Computed values

(101)-oriented α-cristobalite SiO₂ capped with 4.9 NH₂ per nm² of surface, reaction N-H* + RuO4 → N-RuO3(OH)*, cell footprint 1.63 nm² by optB88-vdW//r²SCAN+rVV10 (remark: not checked against measurements; the slab has a lower form; the surface is metastable, as it has a lower form) -> energy change from isolated reactants to adsorbed products, surface annealed 0.31 eV
Ge(100)-2×1 with the dangling bond of every dimer atom saturated by one H, etch step (*Ge)2(*GeH)GeH + H2O(g) + NH3(g) → (*Ge)2(*GeH)Ge(OH) + H2(g) + NH3(g) (H2O replacing H, with NH3 as the proton's relay), computational cell spanning 1.28 nm² in the surface plane by r²SCAN+rVV10 (remark: not checked against measurements) -> E(slab with both reactants co-adsorbed) − E(slab) − ΣE(isolated molecules) -0.72 eV, net energy change from isolated reactants to isolated products -0.01 eV, E(adsorbed products) − E(separated reactants) -0.46 eV, energy cost of releasing both volatile products from the surface into the gas phase 0.45 eV
amorphous phase of In-Ga-Zn-O with 1:2:1 cation stoichiometry, O atom (bonded to 1 In, 2 Ga and 1 Zn; to 1 In and 2 Ga without the defect; 3.94 Å from the defect) at an O vacancy (charge +2; the missing O was bonded to 3 In; nearest metals In at 2.3 Å, In at 2.5 Å, In at 2.7 Å, Ga at 3.3 Å and Ga at 3.9 Å) by LAK on r²SCAN geometries (remark: such values missed their lab check; a learned potential made the glass) -> ¹⁷O C_Q -4.12 MHz
2×1-reconstructed Si(100) with both atoms of each dimer terminated by one H apiece, full inhibitor layer of acetylacetone (enol) (bound by Hacac + H* → C5H7O2* + H2), supercell area 1.18 nm², surface density 3.4 molecules per nm² by r²SCAN+rVV10 (remark: this layer may not form) -> mean interatomic distance of the O-Si bonds to the surface 1.76 angstrom, average total Bader charge of the largest chemisorbed fragment of a molecule -0.91 e, shift in the slab cell's dipole moment on inhibitor coverage, relative to the uninhibited surface (positive end towards vacuum counted as positive) 0.92 e Å